Calculated properties

formula  space group  system  functional  remark  result
cubic magnesia  No. 225  Rh incorporated on the Mg sublattice (RhMg), spin-polarized, total moment 0 μB at charge state +1 and 1 μB at charge state 0  HISS  such barriers missed their lab check, and real ones can be far lower  E_b (Marcus), electron capture, q = +1 0.49 eV; classical h⁺ capture barrier (CCD curve crossing, q_initial = 0) 1.19 eV; nonradiative hole capture barrier in the Marcus approximation, charge state 0 before capture 0.86 eV
B diffusion along the Σ = 9 (221)[1-10] symmetric tilt boundary in body-centered cubic W  -  -  RPBE  the same calculation in r2SCAN missed its lab check  energy of the segregated solute minus that at its most stable site in bulk W -3.22 eV
otherwise H-covered Si(110)  -  band of the rock of CH3 bonded to Si (mixed with the rock of CH3 bonded to Ga; 2 modes per cell) at the reacting site after the step Ga(CH3)3(g) → Ga(CH3)2* + CH3* (at two bonded surface atoms (bare Si and bare Si)), 1.3 nm² cell  rev-vdW-DF2  not checked against measurements; the product may have lower forms  absolute IR intensity A per cell (E-field perpendicular to the surface) 18 km/mol
In–N bond cleavage in In(OH)F(H₂O)-NHIn(OH)₂(H₂O) (a cluster model of InN) by OH⁻ in aqueous solution  -  explicit solvation by 3 extra waters, 1 molar etchant, hydrolytic mechanism  PBE0-D3(BJ)/SMD//B3LYP-D4  this method missed its lab check; includes the metal's uptake of water; the metal may hold too few waters; forms with a further bridge, which can be much lower, were left out  Gibbs free energy of the reactant complex relative to the separated reactants at 25 °C -40.4 kJ/mol; relative free energy of the product complex (PC) at 25 °C, with the sum of the isolated reactants set to zero -52.0 kJ/mol
zincblende zinc sulphide  No. 216  Hf incorporated on the Zn sublattice (HfZn)  r2SCAN with HSE06 band edges  -  most positive thermodynamically stable charge state 2 e; lower limit of the stable charge states 0.00 e
perovskite BaTiO₃ where K substitutes for 4 Ba and Nb substitutes for 4 Ti, per 8 formula units  -  stress-free SQS, single configuration, sp. gr. Cc, pseudocubic c ≥ b ≥ a  LDA  the same calculation in PBEsol on the r2SCAN+rVV10 structure missed its lab check  optical dielectric constant along the a axis 6.06; optical dielectric constant along the b axis 5.92; high-frequency dielectric constant along c 5.92
cubic diamond (carbon)  -  substitutional Ni (NiC), charge +1, spin 1/2, about C2v symmetry, nucleus: C with 4 C at 1.52 to 1.56 Å, 2.47 Å from the atom with the most spin, mean of 4 alike  DD-PBE0 on HSE06 geometries  -  ¹³C Fermi contact term a -9.14 MHz; axial component b of the carbon-13 hyperfine tensor (A∥ = a + 2b) 0.75 MHz; atomic spin population (Voronoi partitioning) -0.001 electrons
the reaction Ni(tmeda)Cl2* → NiCl2* + tmeda* on Ni/Si-terminated NiSi(111) precovered with 3.9 I per nm²  -  1.54 nm² cell, tmeda: tetramethylethylenediamine  optB88-vdW//rev-vdW-DF2  the same calculation in rev-vdW-DF2 missed its lab check on clean surfaces' barriers; the path may rise further; any barrier to entering the layer is left out; only an estimate, as no saddle converged  transition-state energy referenced to the vapour-phase reactant -1.44 eV